Crystal & Space group & System & Method & Remark & Result \\
\hline
2H-molybdenum(IV) sulfide & P6$_{3}$/mmc & $\mathrm{Bi_{S}}$ defect & HSE06 hybrid DFT & not checked against measurements & ZPL energy for electron capture by the 0 charge state 1.24 eV; Franck–Condon relaxation energy on electron trapping by the 0 charge state 0.09 eV; mean phonon energy of the q → q − 1 electron-capture transition with q = 0 25 meV; lower limit of the Huang-Rhys parameter for electron capture at q = 0 3.7; classical barrier for nonradiative electron capture in the 0 charge state 3.51 eV; luminescence band maximum for radiative capture of an electron by the defect with charge 0 1.15 eV \\
zinc-blende GeSi & - & $\mathrm{La_{Ge}}$ defect & r2SCAN with HSE06 band edges & not converged with the cell's size; a charge may not be stable; this method missed its lab check on levels & ZPL energy for electron capture by the 0 charge state 0.62 eV; Franck–Condon relaxation energy on electron trapping by the 0 charge state 0.15 eV; mean phonon energy of the q → q − 1 electron-capture transition with q = 0 23 meV; classical barrier for nonradiative electron capture in the 0 charge state 0.38 eV; photoluminescence linewidth at 300 K for recombination of a conduction-band electron with the defect in charge state 0 0.21 eV \\
InAl$_{7}$N$_{8}$ & Cm & $\mathrm{Ta_{i}}$ defect, an ordered alloy & HSE06 hybrid DFT & a lower state may be missing; this method missed its lab check on levels & ZPL position for hole capture by a center of charge +2 2.60 eV; d$_{FC}$ (hole capture, initial charge state +2) 0.61 eV; mean phonon energy ħω for hole capture at q = +2 81 meV; lower-bound estimate of the Huang–Rhys parameter S for hole trapping in charge state +2 7.5; classical energy barrier for hole capture by multiphonon emission at charge +2 1.61 eV; free-to-bound emission peak (radiative hole capture, initial q = +2) 1.99 eV \\
α-silicon nitride & - & $\mathrm{Mn_{i}}$ defect & DD-RSH-CAM & a lower state may be missing; this method missed its lab check on levels & ZPL position for hole capture by a center of charge +1 4.90 eV; d$_{FC}$ (hole capture, initial charge state +1) 0.74 eV; mean phonon energy ħω for hole capture at q = +1 80 meV; lower-bound estimate of the Huang–Rhys parameter S for hole trapping in charge state +1 9.2; classical energy barrier for hole capture by multiphonon emission at charge +1 5.90 eV; free-to-bound emission peak (radiative hole capture, initial q = +1) 4.17 eV \\
B-tantalum(V) oxide & - & $\mathrm{H_{O}}$ defect, on the 8f site with 2 Ta neighbours at a mean 1.92 Å & r2SCAN with HSE06 band edges + a polaron self-interaction correction & this method missed its lab check on levels & ZPL position for hole capture by a center of charge 0 4.20 eV; d$_{FC}$ (hole capture, initial charge state 0) 0.69 eV; mean phonon energy ħω for hole capture at q = 0 82 meV; lower-bound estimate of the Huang–Rhys parameter S for hole trapping in charge state 0 8.4; classical energy barrier for hole capture by multiphonon emission at charge 0 4.50 eV; photoluminescence linewidth at 300 K for recombination of a valence-band hole with the defect in charge state 0 0.58 eV \\
α-aluminum trifluoride & - & $\mathrm{Cl_{i}}$ defect & DD-RSH-CAM & a lower state may be missing; the guest may have taken a host atom's site; this method missed its lab check on levels & ZPL position for hole capture by a center of charge -1 9.05 eV; d$_{FC}$ (hole capture, initial charge state -1) 4.16 eV; free-to-bound emission peak (radiative hole capture, initial q = -1) 4.89 eV; photoluminescence linewidth at 300 K for recombination of a valence-band hole with the defect in charge state -1 1.18 eV \\
2H-WSe2 & P63/mmc & P on W's site & HSE06 hybrid DFT & this method missed its lab check on levels & ZPL energy for electron capture by the 0 charge state 1.01 eV; Franck–Condon relaxation energy on electron trapping by the 0 charge state 0.04 eV; luminescence band maximum for radiative capture of an electron by the defect with charge 0 0.96 eV; photoluminescence linewidth at 300 K for recombination of a conduction-band electron with the defect in charge state 0 0.11 eV \\
aluminum nitride & - & $\mathrm{Pb_{Al}}$ defect & DD-RSH-CAM & a charge may not be stable; this method missed its lab check on levels & ZPL position for hole capture by a center of charge 0 4.15 eV; d$_{FC}$ (hole capture, initial charge state 0) 0.92 eV; mean phonon energy ħω for hole capture at q = 0 75 meV; lower-bound estimate of the Huang–Rhys parameter S for hole trapping in charge state 0 12.2; classical energy barrier for hole capture by multiphonon emission at charge 0 2.84 eV; free-to-bound emission peak (radiative hole capture, initial q = 0) 3.23 eV \\
arsenic(III) selenide & C2/m & $\mathrm{Mo_{As}}$ defect, on the 4i site with 6 Se neighbours at a mean 2.68 Å & DD-RSH-CAM & this method missed its lab check on levels & ZPL energy for electron capture by the +1 charge state 0.77 eV; Franck–Condon relaxation energy on electron trapping by the +1 charge state 0.14 eV; luminescence band maximum for radiative capture of an electron by the defect with charge +1 0.64 eV; photoluminescence linewidth at 300 K for recombination of a conduction-band electron with the defect in charge state +1 0.20 eV \\
magnesium aluminum oxide spinel & Fd$\bar{3}$m & $\mathrm{Cr_{Al}}$ defect & DD-RSH-CAM & this method missed its lab check on levels & ZPL position for hole capture by a center of charge -1 7.21 eV; d$_{FC}$ (hole capture, initial charge state -1) 1.92 eV; mean phonon energy ħω for hole capture at q = -1 67 meV; lower-bound estimate of the Huang–Rhys parameter S for hole trapping in charge state -1 28.5; classical energy barrier for hole capture by multiphonon emission at charge -1 3.62 eV; free-to-bound emission peak (radiative hole capture, initial q = -1) 5.28 eV \\
ferroelectric LN & R3c & $\mathrm{Ti_{i}}$ defect & DD-RSH-CAM & a lower state may be missing; the guest may have taken a host atom's site; this method missed its lab check on levels & ZPL position for hole capture by a center of charge +3 4.12 eV; d$_{FC}$ (hole capture, initial charge state +3) 1.43 eV; mean phonon energy ħω for hole capture at q = +3 77 meV; lower-bound estimate of the Huang–Rhys parameter S for hole trapping in charge state +3 18.7; classical energy barrier for hole capture by multiphonon emission at charge +3 1.26 eV; free-to-bound emission peak (radiative hole capture, initial q = +3) 2.69 eV \\
rhombohedral yttrium oxyfluoride & R$\bar{3}$m & $\mathrm{Ti_{Y}}$ defect & DD-RSH-CAM & this method missed its lab check on levels & ZPL position for hole capture by a center of charge 0 4.97 eV; d$_{FC}$ (hole capture, initial charge state 0) 1.97 eV; mean phonon energy ħω for hole capture at q = 0 65 meV; lower-bound estimate of the Huang–Rhys parameter S for hole trapping in charge state 0 30.6; classical energy barrier for hole capture by multiphonon emission at charge 0 1.13 eV; free-to-bound emission peak (radiative hole capture, initial q = 0) 2.99 eV \\
zirconium oxide & P4$_{2}$/nmc & $\mathrm{Mo_{Zr}}$ defect & r2SCAN with HSE06 band edges & - & ZPL position for hole capture by a center of charge +1 2.89 eV; d$_{FC}$ (hole capture, initial charge state +1) 0.94 eV; mean phonon energy ħω for hole capture at q = +1 75 meV; lower-bound estimate of the Huang–Rhys parameter S for hole trapping in charge state +1 12.6; classical energy barrier for hole capture by multiphonon emission at charge +1 1.01 eV; photoluminescence linewidth at 300 K for recombination of a valence-band hole with the defect in charge state +1 0.66 eV \\
rhombohedral LaAlO3 & R-3c & Ru on Al's site & DD-RSH-CAM & - & ZPL position for hole capture by a center of charge 0 3.20 eV; d$_{FC}$ (hole capture, initial charge state 0) 0.99 eV; mean phonon energy ħω for hole capture at q = 0 81 meV; lower-bound estimate of the Huang–Rhys parameter S for hole trapping in charge state 0 12.2; classical energy barrier for hole capture by multiphonon emission at charge 0 1.23 eV; free-to-bound emission peak (radiative hole capture, initial q = 0) 2.21 eV \\
GeSi$_{3}$ & P$\bar{4}$m2 & $\mathrm{Pd_{Ge}}$ defect, an ordered alloy & r2SCAN with HSE06 band edges & this method missed its lab check on levels & ZPL energy for electron capture by the +1 charge state 0.68 eV; Franck–Condon relaxation energy on electron trapping by the +1 charge state 0.14 eV; mean phonon energy of the q → q − 1 electron-capture transition with q = +1 30 meV; lower limit of the Huang-Rhys parameter for electron capture at q = +1 4.6; classical barrier for nonradiative electron capture in the +1 charge state 0.52 eV; photoluminescence linewidth at 300 K for recombination of a conduction-band electron with the defect in charge state +1 0.21 eV \\
rutile TiO2 & P42/mnm & interstitial Pd & HSE06 hybrid DFT & a lower state may be missing; a charge may not be stable; this method missed its lab check on levels & ZPL position for hole capture by a center of charge +3 1.91 eV; d$_{FC}$ (hole capture, initial charge state +3) 1.17 eV; mean phonon energy ħω for hole capture at q = +3 67 meV; lower-bound estimate of the Huang–Rhys parameter S for hole trapping in charge state +3 17.5; classical energy barrier for hole capture by multiphonon emission at charge +3 0.12 eV; free-to-bound emission peak (radiative hole capture, initial q = +3) 0.74 eV \\
hexagonal boron nitride & - & $\mathrm{Cl_{i}}$ defect & DD-RSH-CAM & a lower state may be missing; this method missed its lab check on levels & ZPL energy for electron capture by the 0 charge state 4.22 eV; Franck–Condon relaxation energy on electron trapping by the 0 charge state 1.21 eV; mean phonon energy of the q → q − 1 electron-capture transition with q = 0 95 meV; lower limit of the Huang-Rhys parameter for electron capture at q = 0 12.7; classical barrier for nonradiative electron capture in the 0 charge state 1.86 eV; luminescence band maximum for radiative capture of an electron by the defect with charge 0 3.01 eV \\
HZO & Cmmm & $\mathrm{Ta_{i}}$ defect & DD-RSH-CAM & a lower state may be missing; an unsure finite-size correction; a charge may not be stable; this method missed its lab check on levels & ZPL position for hole capture by a center of charge +4 4.05 eV; d$_{FC}$ (hole capture, initial charge state +4) 1.28 eV; mean phonon energy ħω for hole capture at q = +4 77 meV; lower-bound estimate of the Huang–Rhys parameter S for hole trapping in charge state +4 16.6; classical energy barrier for hole capture by multiphonon emission at charge +4 1.50 eV; free-to-bound emission peak (radiative hole capture, initial q = +4) 2.77 eV \\
zinc-blende aluminium phosphide & - & $\mathrm{W_{Al}}$ defect & HSE06 hybrid DFT & - & ZPL position for hole capture by a center of charge 0 1.64 eV; d$_{FC}$ (hole capture, initial charge state 0) 0.23 eV; mean phonon energy ħω for hole capture at q = 0 43 meV; lower-bound estimate of the Huang–Rhys parameter S for hole trapping in charge state 0 5.3; classical energy barrier for hole capture by multiphonon emission at charge 0 2.20 eV; free-to-bound emission peak (radiative hole capture, initial q = 0) 1.41 eV \\
4H-silicon carbide & - & $\mathrm{Ti_{C}}$ defect, on the 2b site with 4 Si neighbours at a mean 1.88 Å & r2SCAN with HSE06 band edges & this method missed its lab check on levels & ZPL position for hole capture by a center of charge +1 1.64 eV; d$_{FC}$ (hole capture, initial charge state +1) 0.29 eV; mean phonon energy ħω for hole capture at q = +1 83 meV; lower-bound estimate of the Huang–Rhys parameter S for hole trapping in charge state +1 3.5; classical energy barrier for hole capture by multiphonon emission at charge +1 1.55 eV; photoluminescence linewidth at 300 K for recombination of a valence-band hole with the defect in charge state +1 0.38 eV \\
indium gallium zinc oxide & R3m & $\mathrm{Ce_{Ga}}$ defect & DD-RSH-CAM & not checked against measurements & ZPL position for hole capture by a center of charge 0 3.85 eV; d$_{FC}$ (hole capture, initial charge state 0) 1.19 eV; mean phonon energy ħω for hole capture at q = 0 78 meV; lower-bound estimate of the Huang–Rhys parameter S for hole trapping in charge state 0 15.3; classical energy barrier for hole capture by multiphonon emission at charge 0 1.50 eV; free-to-bound emission peak (radiative hole capture, initial q = 0) 2.67 eV \\
Al$_{7}$BN$_{8}$ & Cm & $\mathrm{O_{i}}$ defect, an ordered alloy & HSE06 hybrid DFT & a lower state may be missing; the guest may have taken a host atom's site; this method missed its lab check on levels & ZPL energy for electron capture by the +1 charge state 3.28 eV; Franck–Condon relaxation energy on electron trapping by the +1 charge state 1.29 eV; mean phonon energy of the q → q − 1 electron-capture transition with q = +1 93 meV; lower limit of the Huang-Rhys parameter for electron capture at q = +1 13.8; classical barrier for nonradiative electron capture in the +1 charge state 0.77 eV; luminescence band maximum for radiative capture of an electron by the defect with charge +1 1.99 eV \\
ZnTe & F-43m & Ge on Te's site & HSE06 hybrid DFT & - & ZPL energy for electron capture by the -1 charge state 1.11 eV; Franck–Condon relaxation energy on electron trapping by the -1 charge state 0.35 eV; mean phonon energy of the q → q − 1 electron-capture transition with q = -1 23 meV; lower limit of the Huang-Rhys parameter for electron capture at q = -1 15.3; classical barrier for nonradiative electron capture in the -1 charge state 0.42 eV; luminescence band maximum for radiative capture of an electron by the defect with charge -1 0.76 eV \\
wurtzite InN & P63mc & As on N's site & HSE06 hybrid DFT & an unsure finite-size correction; not converged with the cell's size; this method missed its lab check on levels & ZPL energy for electron capture by the +1 charge state 0.47 eV; Franck–Condon relaxation energy on electron trapping by the +1 charge state 0.31 eV; mean phonon energy of the q → q − 1 electron-capture transition with q = +1 45 meV; lower limit of the Huang-Rhys parameter for electron capture at q = +1 6.7; classical barrier for nonradiative electron capture in the +1 charge state 0.02 eV \\